Al$_{5}$CuSe$_{8}$ [P-42m], at 300 K / r²SCAN / frequency below which heat is carried in 100 nm grains (50%): 53 cm-1 / frequency below which heat is carried in 100 nm grains (90%): 119 cm-1
IrPTe [P213], at 300 K / r²SCAN / frequency below which heat is carried in 100 nm grains (50%): 95 cm-1 / frequency below which heat is carried in 100 nm grains (90%): 136 cm-1
RhO$_{2}$H [Pmn2$_{1}$], at 300 K / r²SCAN / frequency below which heat is carried in 100 nm grains (50%): 164 cm-1 / frequency below which heat is carried in 100 nm grains (90%): 259 cm-1
ordered TiGe$_{0.125}$Si$_{0.875}$ [P-1], at 600 K / r²SCAN / frequency below which heat is carried in 100 nm grains (50%): 111 cm-1 / frequency below which heat is carried in 100 nm grains (90%): 229 cm-1